Formula & System & Method & Re–F distance (bond broken in the reaction) [Å] & MBO of the Re–F bond that breaks in the reaction & H–O distance (bond broken in the reaction) [Å] & MBO of the H–O bond that breaks in the reaction & r_Re–O (bond formed during the reaction) [Å] & Bond order (Mayer) of the Re–O bond formed on going from reactants to products \\
\hline
product complex of the gas-phase protonolysis ReF6 + CH3CH(CH3)OH → Re(CH3CH(CH3)O)F5 + HF & multiplicity: doublet & ωB97X-D3(BJ) & 3.80 & 0.03 & 2.85 & 0.00 & 1.75 & 1.49 \\